First-principles data

Calculations on monoclinic Nb3MoAs6 in Cm, No. 8 with r2SCAN+rVV10 yield a density of electronic states g(E) within roughly 0.2 eV on either side of the Fermi level of 0.362 states/eV per atom.

Calculations on tetragonal AuCu8 in I4/mmm, No. 139 with DFT-r2SCAN yield a density of electronic states g(E) within roughly 0.2 eV on either side of the Fermi level of 0.284 states/eV per atom, a modulus of rigidity (Hill average) of 52.84 GPa, a Young's modulus E in the Hill approximation of 143.0 GPa, an elastic constant C11 of 253.4 GPa, an elastic constant C12 of 94.49 GPa and an elastic constant C13 of 141.0 GPa.

Calculations on trigonal PbCd2Se2Te in P3m1, No. 156 (in the PbMg2Se2Te lattice) with SCAN yield a density of electronic states g(E) within roughly 0.2 eV on either side of the Fermi level of 0.061 states/eV per atom.

With DFT-HSE06, we obtain for Ca4Au3Sb in I4/mmm a density of electronic states g(E) within roughly 0.2 eV on either side of the Fermi level of 0.412 states/eV per atom, a modulus of rigidity (Hill average) of 24.48 GPa, a Young's modulus E in the Hill approximation of 62.72 GPa, an elastic constant C11 of 76.07 GPa, an elastic constant C12 of 40.41 GPa and an elastic constant C13 of 29.80 GPa.

With DFT (LDA), we obtain for TlInSe in C2/m (+1% biaxial strain in the (001) plane) a density of electronic states g(E) within roughly 0.2 eV on either side of the Fermi level of 0.234 states/eV per atom.

With DFT-HSE06, we obtain for trigonal Ti2Nb2CN in P3m1, No. 156 a density of electronic states g(E) within roughly 0.2 eV on either side of the Fermi level of 0.457 states/eV per atom.

With DFT-PBEsol, we obtain for orthorhombic Zr2Cu3AgSn4 in C222, No. 21 a density of electronic states g(E) within roughly 0.2 eV on either side of the Fermi level of 0.430 states/eV per atom.

Calculations on MgZnLa2In2 in Immm with optB86b-vdW yield a density of electronic states g(E) within roughly 0.2 eV on either side of the Fermi level of 1.024 states/eV per atom.

With SCAN, we obtain for AgPtIn3 in P2/m a density of electronic states g(E) within roughly 0.2 eV on either side of the Fermi level of 0.242 states/eV per atom.

With SCAN+rVV10, we obtain for cubic Cr3Pd in Pm-3n, No. 223 (in the V3Pd lattice) (remark: doubtful) a density of electronic states g(E) within roughly 0.2 eV on either side of the Fermi level of 0.709 states/eV per atom.

With WC, we obtain for RuPdAs in F-43m a density of electronic states g(E) within roughly 0.2 eV on either side of the Fermi level of 0.481 states/eV per atom and a Fermi-surface average of vF of 6.007 10⁵ m/s.

With DFT-HSE06, we obtain for cubic YReNi4 in F-43m, No. 216 a density of electronic states g(E) within roughly 0.2 eV on either side of the Fermi level of 0.519 states/eV per atom, a spin polarization ratio near the Fermi energy of -56.36 % and a largest on-site spin moment of 2.294 μ_B.